Computed values

Formula; Symmetry; Theory; Mean Bader atomic volume of calcium [Å³]; Mean Bader atomic volume of palladium [Å³]; Mean Bader atomic volume of zinc [Å³]; Mean Bader atomic volume of germanium [Å³]
CaGe₂PdZn; I4̄m2; DFT (r2SCAN); 13.9; 21.1; 14.9; 21.5